DFT results

| compound | case | functional | remark | result |
|---|---|---|---|---|
| a-In–Ga–Zn–O with cation ratio In:Ga:Zn = 1:3:6 | O atom (neighbours Ga at 1.77 Å (which has 4 O), Ga at 1.91 Å (4 O), Zn at 2.07 Å (4 O); 2.45 Å from the defect) at interstitial H (charge -1; as H on metal; nearest metals Zn at 1.7 Å, Ga at 1.7 Å, Zn at 2.5 Å, Zn at 2.9 Å and Zn at 3.1 Å) | DFT (r2SCAN) | such values missed their lab check; a learned potential made the glass; usually not the lowest form at this charge; the sign means little, as η is near 1 | ¹⁷O quadrupole coupling constant (C_Q) -4.26 MHz; EFG asymmetry parameter η 0.93 |
| a-InZnO (In:Zn = 2:1) | O atom (bonded to 3 In and 1 Zn at 2.03 to 2.21 Å), melt-quench model no. 3, without defects | LAK on r2SCAN geometries | such values missed their lab check; a learned potential made the glass | ¹⁷O quadrupole coupling constant (C_Q) -2.33 MHz |
| a-In–Ga–Zn–O with cation ratio In:Ga:Zn = 3:2:1 | O atom (bonded to 2 In and 1 Ga at 1.86 to 2.20 Å), melt-quench model no. 7, without defects | LAK on r2SCAN geometries | such values missed their lab check; a learned potential made the glass | ¹⁷O quadrupole coupling constant (C_Q) -3.18 MHz |
| a-InGaO (In:Ga = 1:1) | O atom (bonded to 1 In and 2 Ga; 2.67 Å from the defect) at an O vacancy (charge 0; the missing O was bonded to 1 In and 2 Ga; nearest metals In at 1.5 Å, Ga at 1.8 Å, Ga at 2.5 Å, Ga at 3.0 Å and Ga at 3.6 Å) | DFT (r2SCAN) | such values missed their lab check; a learned potential made the glass | ¹⁷O quadrupole coupling constant (C_Q) 5.92 MHz; EFG asymmetry parameter η 0.39 |
| amorphous Ga-Zn oxide (Ga:Zn = 5:1) | O atom (bonded to 2 Ga and 1 Zn; 2.68 Å from the defect) at interstitial H (charge -1; as a hydroxyl; nearest metals Ga at 2.4 Å, Ga at 2.6 Å, Zn at 2.6 Å, Ga at 2.7 Å and Zn at 2.9 Å) | LAK on r2SCAN geometries | such values missed their lab check; a learned potential made the glass; metals trap two of the electrons; includes a lasting rearrangement of the glass; the sign means little, as η is near 1 | ¹⁷O quadrupole coupling constant (C_Q) 4.39 MHz |
| amorphous Ga-Zn oxide (Ga:Zn = 1:1) | O atom (bonded to 1 Ga and 2 Zn; 2.83 Å from the defect) at interstitial H (charge -1; as H on metal; nearest metals Zn at 1.6 Å, Zn at 1.8 Å, Ga at 3.1 Å, Ga at 3.1 Å and Zn at 3.3 Å) | LAK on r2SCAN geometries | such values missed their lab check; a learned potential made the glass; usually not the lowest form at this charge | ¹⁷O quadrupole coupling constant (C_Q) 4.11 MHz |
| a-InGaO (In:Ga = 1:2) | O atom (bonded to 1 In and 2 Ga; 3.49 Å from the defect) at an O vacancy holding one H (charge -1; as H on metal; the missing O was bonded to 3 Ga; nearest metals Ga at 1.6 Å, In at 2.2 Å, Ga at 2.3 Å, Ga at 2.9 Å and Ga at 3.4 Å) | LAK on r2SCAN geometries | such values missed their lab check; a learned potential made the glass; metals trap two of the electrons, and in HSE06 such forms are almost never as stable as charge +1 | ¹⁷O quadrupole coupling constant (C_Q) 4.86 MHz |
| a-In–Ga–Zn–O with cation ratio In:Ga:Zn = 1:4:1 | O atom (bonded to 3 Ga; 2.38 Å from the defect) at an O vacancy (charge 0; the missing O was bonded to 3 Ga and 1 Zn; nearest metals Ga at 1.4 Å, Ga at 1.8 Å, Ga at 2.4 Å, Zn at 2.5 Å and Ga at 3.7 Å) | HSE06 on r2SCAN geometries | such values missed their lab check; a learned potential made the glass | ¹⁷O quadrupole coupling constant (C_Q) -6.29 MHz |
| amorphous Ga-Zn oxide (Ga:Zn = 2:1) | O atom (bonded to 2 Ga and 1 Zn at 1.83 to 1.95 Å) (the higher in coupling of 2 such), defect-free, quenched sample 5 | r2SCAN with semicore states | such values missed their lab check; a learned potential made the glass | ¹⁷O quadrupole coupling constant (C_Q) 5.41 MHz |
| amorphous InGaZnO4 of low density (5.53 g/cm³) | O atom (bonded to 1 In, 1 Ga and 1 Zn; 3.44 Å from the defect) at an O vacancy (charge +2; the missing O was bonded to 1 In, 1 Ga and 2 Zn; nearest metals Zn at 1.5 Å, Ga at 2.3 Å, In at 2.4 Å, Ga at 3.2 Å and Zn at 3.3 Å) | LAK on r2SCAN geometries | such values missed their lab check; a learned potential made the glass | ¹⁷O quadrupole coupling constant (C_Q) 5.53 MHz |
| a-In–Ga–Zn–O with cation ratio In:Ga:Zn = 5:1:6 | O atom (bonded to 2 In and 2 Zn; 2.85 Å from the defect) (the higher in coupling of 2 such) at an O vacancy with one H 2.4 Å away (charge -1; as H on metal; the missing O was bonded to 1 In and 2 Zn; the metals nearest to the vacant site are Zn at 1.5 Å, Zn at 1.6 Å, In at 2.4 Å, Zn at 2.8 Å and Zn at 2.9 Å) | HSE06 on r2SCAN geometries | such values missed their lab check; a learned potential made the glass; it may ionize in a larger cell; metals trap two of the electrons, and in HSE06 such forms are almost never as stable as charge +1; the sign means little, as η is near 1 | ¹⁷O quadrupole coupling constant (C_Q) 3.88 MHz |
| a-InGaO (In:Ga = 1:5) | O atom (neighbours Ga at 1.84 Å (which has 4 O), Ga at 1.89 Å (4 O), Ga at 1.95 Å (5 O); 2.71 Å from the defect) at an O vacancy (charge 0; the missing O was bonded to 3 Ga; nearest metals Ga at 1.5 Å, Ga at 1.8 Å, Ga at 2.4 Å, Ga at 2.9 Å and In at 3.6 Å) | LAK on r2SCAN geometries | such values missed their lab check; a learned potential made the glass | ¹⁷O quadrupole coupling constant (C_Q) 5.92 MHz; EFG asymmetry parameter η 0.38 |
| amorphous-phase Ga2O3 | O atom (bonded to 3 Ga; 3.55 Å from the defect) at interstitial H (charge -1; as a hydroxyl; nearest metals Ga at 2.4 Å, Ga at 2.4 Å, Ga at 2.6 Å, Ga at 2.6 Å and Ga at 2.6 Å) | DFT (r2SCAN) | such values missed their lab check; a learned potential made the glass; metals trap two of the electrons; includes a lasting rearrangement of the glass | ¹⁷O quadrupole coupling constant (C_Q) 4.92 MHz; EFG asymmetry parameter η 0.33 |
| a-In–Ga–Zn–O with cation ratio In:Ga:Zn = 2:3:1 | O atom (bonded to 3 Ga at 1.86 to 1.89 Å), melt-quench model no. 5, without defects | LAK on r2SCAN geometries | such values missed their lab check; a learned potential made the glass | ¹⁷O quadrupole coupling constant (C_Q) 4.14 MHz |
| a-In–Ga–Zn–O with cation ratio In:Ga:Zn = 2:1:2 | O atom (bonded to 2 Ga and 1 Zn; 2.91 Å from the defect) at an O vacancy with one H 3.5 Å away (charge -1; as H on metal; the missing O was bonded to 1 In, 1 Ga and 1 Zn; the metals nearest to the vacant site are Zn at 1.7 Å, In at 1.9 Å, In at 2.4 Å, Zn at 3.3 Å and In at 3.4 Å) | HSE06 on r2SCAN geometries | such values missed their lab check; a learned potential made the glass; it may ionize in a larger cell; metals trap two of the electrons, and in HSE06 such forms are almost never as stable as charge +1 | ¹⁷O quadrupole coupling constant (C_Q) 4.83 MHz |
| a-InZnO (In:Zn = 1:2) | O atom (bonded to 2 In and 2 Zn; 2.42 Å from the defect) at an O vacancy holding one H (charge -1; as H on metal; the missing O was bonded to 4 Zn; nearest metals Zn at 1.7 Å, Zn at 1.7 Å, Zn at 1.9 Å, Zn at 2.3 Å and Zn at 3.2 Å) | HSE06 on r2SCAN geometries | such values missed their lab check; a learned potential made the glass; it may ionize in a larger cell; metals trap two of the electrons, and in HSE06 such forms are almost never as stable as charge +1 | ¹⁷O quadrupole coupling constant (C_Q) 2.56 MHz |
| a-GaZnO (Ga:Zn = 1:2) | O atom (bonded to 1 Ga and 3 Zn; to 1 Ga and 2 Zn without the defect; 3.88 Å from the defect) at an O vacancy holding two H (charge +2; as one H on metal and a hydroxyl; the missing O was bonded to 1 Ga and 3 Zn; nearest metals Ga at 1.7 Å, Zn at 2.3 Å, Zn at 2.8 Å, Zn at 3.0 Å and Zn at 3.4 Å) | HSE06 on r2SCAN geometries | such values missed their lab check; a learned potential made the glass; the sign means little, as η is near 1 | ¹⁷O quadrupole coupling constant (C_Q) -2.70 MHz |
| a-In–Ga–Zn–O with cation ratio In:Ga:Zn = 3:1:1 | O atom (bonded to 4 In; to 3 In without the defect; 2.93 Å from the defect) at an O vacancy (charge +2; the missing O was bonded to 2 In and 2 Zn; nearest metals In at 2.0 Å, In at 2.2 Å, Zn at 2.6 Å, Zn at 2.9 Å and Zn at 3.1 Å) | LAK on r2SCAN geometries | such values missed their lab check; a learned potential made the glass; includes a lasting rearrangement of the glass | ¹⁷O quadrupole coupling constant (C_Q) 3.55 MHz |
| amorphous-phase In2O3 | O atom (bonded to 4 In; 3.10 Å from the defect) at interstitial H (charge +1; as a hydroxyl; nearest metals In at 2.4 Å, In at 2.7 Å, In at 2.7 Å, In at 2.8 Å and In at 2.8 Å) | HSE06 on r2SCAN geometries | such values missed their lab check; a learned potential made the glass | ¹⁷O quadrupole coupling constant (C_Q) 2.14 MHz |
| a-InZnO (In:Zn = 5:1) | O atom (bonded to 3 In and 1 Zn; 2.66 Å from the defect) at an O vacancy (charge +2; the missing O was bonded to 3 In; nearest metals In at 2.2 Å, In at 2.4 Å, In at 2.7 Å, Zn at 2.9 Å and In at 3.4 Å) | DFT (r2SCAN) | such values missed their lab check; a learned potential made the glass | ¹⁷O quadrupole coupling constant (C_Q) -0.79 MHz; EFG asymmetry parameter η 0.29 |
| a-InGaO (In:Ga = 2:1) | O atom (bonded to 3 In and 1 Ga at 1.87 to 2.30 Å), melt-quench model no. 7, without defects | r2SCAN with semicore states | such values missed their lab check; a learned potential made the glass | ¹⁷O quadrupole coupling constant (C_Q) 3.63 MHz |
| a-In–Ga–Zn–O with cation ratio In:Ga:Zn = 2:1:3 | O atom (bonded to 2 In and 1 Zn at 1.96 to 2.14 Å), melt-quench model no. 3, without defects | LAK on r2SCAN geometries | such values missed their lab check; a learned potential made the glass | ¹⁷O quadrupole coupling constant (C_Q) -3.45 MHz |
| a-In–Ga–Zn–O with cation ratio In:Ga:Zn = 4:1:1 | O atom (bonded to 5 In at 2.19 to 2.41 Å), melt-quench model no. 6, without defects | LAK on r2SCAN geometries | such values missed their lab check; a learned potential made the glass | ¹⁷O quadrupole coupling constant (C_Q) 2.21 MHz |
| a-InZnO (In:Zn = 1:5) | O atom (bonded to 4 Zn; 2.97 Å from the defect) at an O vacancy (charge +2; the missing O was bonded to 4 Zn; nearest metals Zn at 1.9 Å, Zn at 2.2 Å, Zn at 2.5 Å, Zn at 2.5 Å and Zn at 3.3 Å) | DFT (r2SCAN) | such values missed their lab check; a learned potential made the glass | ¹⁷O quadrupole coupling constant (C_Q) -2.27 MHz; EFG asymmetry parameter η 0.53 |
| a-InGaO (In:Ga = 3:1) | O atom (bonded to 3 In; to 4 In without the defect; 3.29 Å from the defect) at interstitial H (charge -1; as H on metal; nearest metals Ga at 1.6 Å, In at 2.4 Å, In at 3.1 Å, In at 3.3 Å and Ga at 3.6 Å) | HSE06 on r2SCAN geometries | such values missed their lab check; a learned potential made the glass; usually not the lowest form at this charge; includes a lasting rearrangement of the glass | ¹⁷O quadrupole coupling constant (C_Q) 1.99 MHz |